We ran r2SCAN meta-GGA on MgS [#160] (at 300 K) and found that its median free path ℓ of the phonons that carry heat is 63 nm, its median phonon group velocity (heat-carrying modes) is 3.2 km/s and its median phonon lifetime (heat-carrying modes) is 17 ps.

We ran r2SCAN+U and HSE06 on CuMg2Co3O8 [#160] and found that its highest longitudinal-optic (LO) polar mode frequency is 743 cm⁻¹.